Calculated properties

gas-phase dissociation Se(NH2)(NEtMe) → Se(NEtMe) + NH2 by B2GP-PLYP-D3(BJ)//ωB97X-D3(BJ) (remark: not checked against measurements) -> bond dissociation energy at 0 K 2.11 eV
gas-phase dissociation Ni(CO)2(NMe3) → Ni(CO)(NMe3) + CO by ωB97M-V//ωB97X-D3(BJ) (remark: not checked against measurements) -> bond dissociation energy at 0 K 1.06 eV
gas-phase dissociation SeHMe → SeMe + H by ωB97M-V//ωB97X-D3(BJ) (remark: not checked against measurements) -> bond dissociation energy at 0 K 3.12 eV
the gas-phase dissociation MeCN → CMe + N, parent molecule: acetonitrile by B2GP-PLYP-D3(BJ)//ωB97X-D3(BJ) (remark: not checked against measurements) -> bond dissociation energy at 0 K 9.23 eV